compound  space group  system  method  result
tetragonal TaIr<sub>2</sub>Pd  #123  Ir-193 Mossbauer data  DFT-r2SCAN  ΔE<sub>Q</sub>(Ir) 1.46 mm/s; electric field gradient V<sub>zz</sub> at Ir 9.46 ×10²¹ V/m²; EFG asymmetry parameter η at the Ir site 0.05
zinc blende GeSi  #216  Ag atom occupying a Ge lattice site (AgGe)  r²SCAN with HSE06 band edges  E(−/2−) - E<sub>VBM</sub> 1.00 eV; E<sub>CBM</sub> - E(−/2−) 0.10 eV